Simulation summary

Formula  Case  Functional  Remark  Result
SiGe:S (F-43m, N_S = 7.3×10²⁰ cm⁻³, 3.12% of Si sites)  ordered alloy, periodic array of neutral dopants, at the undoped r2SCAN lattice, site symmetry -43m, no spin-orbit coupling  LAK on r2SCAN geometries  not checked against measurements; another form is close in energy, and other methods may prefer it; its carriers are neither clearly free nor bound  theoretical average in-gap impurity band energy relative to the VBM 0.97 eV; theoretical lower edge of the in-gap impurity band relative to the VBM 0.51 eV; theoretical top of the impurity band in the band gap, measured from the valence band maximum 1.13 eV; fractional occupation of the impurity band in the band gap 97 %; S-projected weight of the in-gap impurity band 13 %; contribution of the atoms neighboring S to the in-gap impurity band 44 %
2H-WSe2 (P63/mmc) substitutionally doped with germanium to 6.7×10²⁰ cm⁻³ (2.08% of the selenium sites)  bulk layered crystal, periodic array of neutral dopants, at the undoped r2SCAN+rVV10 lattice, no spin-orbit coupling  r2SCAN on r2SCAN+rVV10 geometries  not checked against measurements; the valence band edge is ill-defined  theoretical average in-gap impurity band energy relative to the VBM 0.42 eV; theoretical lower edge of the in-gap impurity band relative to the VBM 0.36 eV; theoretical top of the impurity band in the band gap, measured from the valence band maximum 0.55 eV; fractional occupation of the impurity band in the band gap 0.0 %; Ge-projected weight of the in-gap impurity band 31 %; contribution of the atoms neighboring Ge to the in-gap impurity band 24 %
diamond (Fd-3m) with Al on 3.12% of the C sites (5.5×10²¹ cm⁻³)  periodic array of neutral dopants, at the undoped r2SCAN lattice, no spin-orbit coupling  LAK on r2SCAN geometries  not checked against measurements; its carriers are neither clearly free nor bound; the valence band edge is ill-defined  theoretical average in-gap impurity band energy relative to the VBM 0.26 eV; theoretical lower edge of the in-gap impurity band relative to the VBM -0.41 eV; theoretical top of the impurity band in the band gap, measured from the valence band maximum 0.89 eV; fractional occupation of the impurity band in the band gap 59 %; Al-projected weight of the in-gap impurity band 13 %; contribution of the atoms neighboring Al to the in-gap impurity band 37 %
MgZnO2 (Pmc21) with Hf on 6.25% of the Zn sites (1.3×10²¹ cm⁻³)  ordered alloy, periodic array of neutral dopants, at the undoped r2SCAN lattice, no spin-orbit coupling  LAK on r2SCAN geometries  not checked against measurements  theoretical average in-gap impurity band energy relative to the VBM 2.91 eV; theoretical lower edge of the in-gap impurity band relative to the VBM 2.46 eV; theoretical top of the impurity band in the band gap, measured from the valence band maximum 3.02 eV; fractional occupation of the impurity band in the band gap 100 %; Hf-projected weight of the in-gap impurity band 3 %; contribution of the atoms neighboring Hf to the in-gap impurity band 2 %
P-doped GaN (P63mc, 6.25% of N sites substituted, 2.7×10²¹ cm⁻³)  periodic array of neutral dopants, at the undoped r2SCAN lattice, no spin-orbit coupling  r²SCAN  not checked against measurements; the valence band edge is ill-defined  theoretical average in-gap impurity band energy relative to the VBM 0.32 eV; theoretical lower edge of the in-gap impurity band relative to the VBM -0.27 eV; theoretical top of the impurity band in the band gap, measured from the valence band maximum 0.81 eV; fractional occupation of the impurity band in the band gap 100 %; P-projected weight of the in-gap impurity band 28 %; contribution of the atoms neighboring P to the in-gap impurity band 24 %
BP (F-43m) with Cd on 3.12% of the B sites (1.3×10²¹ cm⁻³)  periodic array of neutral dopants, at the undoped r2SCAN lattice, no spin-orbit coupling  r²SCAN  not checked against measurements; its carriers are neither clearly free nor bound; the valence band edge is ill-defined  theoretical average in-gap impurity band energy relative to the VBM 0.14 eV; theoretical lower edge of the in-gap impurity band relative to the VBM -0.07 eV; theoretical top of the impurity band in the band gap, measured from the valence band maximum 0.48 eV; fractional occupation of the impurity band in the band gap 76 %; Cd-projected weight of the in-gap impurity band 14 %; contribution of the atoms neighboring Cd to the in-gap impurity band 30 %
AlSb:Si (F-43m, N_Si = 2.7×10²⁰ cm⁻³, 1.56% of Al sites)  periodic array of neutral dopants, at the undoped r2SCAN+rVV10 lattice, no spin-orbit coupling  LAK on r2SCAN geometries  not checked against measurements  theoretical average in-gap impurity band energy relative to the VBM 1.56 eV; theoretical lower edge of the in-gap impurity band relative to the VBM 1.29 eV; theoretical top of the impurity band in the band gap, measured from the valence band maximum 1.65 eV; fractional occupation of the impurity band in the band gap 50 %; Si-projected weight of the in-gap impurity band 17 %; contribution of the atoms neighboring Si to the in-gap impurity band 40 %
rhombohedral InGaZnO4 (R3m) with Sn substituting for 25% of the Zn (3.1×10²¹ dopants per cm³)  crystal with Ga and Zn in separate layers, periodic array of neutral dopants, at the undoped r2SCAN lattice, site symmetry m, no spin-orbit coupling  HSE06 on r2SCAN geometries  not checked against measurements; the host is distorted throughout the cell; another form is close in energy, and other methods may prefer it; the valence band edge is ill-defined  theoretical average in-gap impurity band energy relative to the VBM 2.66 eV; theoretical lower edge of the in-gap impurity band relative to the VBM 1.63 eV; theoretical top of the impurity band in the band gap, measured from the valence band maximum 2.96 eV; fractional occupation of the impurity band in the band gap 100 %; Sn-projected weight of the in-gap impurity band 33 %; contribution of the atoms neighboring Sn to the in-gap impurity band 45 %
In2O3 in the Ia-3 structure with 3.12% substitution of In by Te (9.5×10²⁰ cm⁻³)  periodic array of neutral dopants, site beside 6 O, at the undoped r2SCAN lattice, site symmetry 3, no spin-orbit coupling  r²SCAN  not checked against measurements; another form is close in energy, and other methods may prefer it  theoretical average in-gap impurity band energy relative to the VBM 1.00 eV; theoretical lower edge of the in-gap impurity band relative to the VBM 0.72 eV; theoretical top of the impurity band in the band gap, measured from the valence band maximum 1.06 eV; fractional occupation of the impurity band in the band gap 100 %; Te-projected weight of the in-gap impurity band 23 %; contribution of the atoms neighboring Te to the in-gap impurity band 57 %
Si:Se (Fd-3m, 3.12 at.% substitutional, N_Se = 1.5×10²¹ cm⁻³)  periodic array of neutral dopants, at the undoped r2SCAN lattice, no spin-orbit coupling  TASK on r2SCAN geometries  not checked against measurements; its carriers are neither clearly free nor bound  theoretical average in-gap impurity band energy relative to the VBM 1.08 eV; theoretical lower edge of the in-gap impurity band relative to the VBM 0.46 eV; theoretical top of the impurity band in the band gap, measured from the valence band maximum 1.34 eV; fractional occupation of the impurity band in the band gap 97 %; Se-projected weight of the in-gap impurity band 14 %; contribution of the atoms neighboring Se to the in-gap impurity band 37 %